Simulation summary

Crystal & Case & Functional & Remark & Isotropic ¹⁷⁷Hf hyperfine coupling a [MHz] & Axial ¹⁷⁷Hf hyperfine coupling b (A∥ = a + 2b) [MHz] \\
\hline
m-hafnium dioxide & $\mathrm{N_{O}}$-$\mathrm{N_{O}}$ pair, charge -1, spin 1/2, on the O site with 4 Hf at a mean 2.20 Å and the O site with 4 Hf at a mean 2.20 Å, about Ci symmetry, nucleus: Hf with 6 O at 2.04 to 2.26 Å and 1 N at 2.17 Å, 2.17 Å from the atom with the most spin, mean of 2 alike & HSE06 & this charge is never the stable one; the isotropic part lacks core polarization & 11.4 & 2.19 \\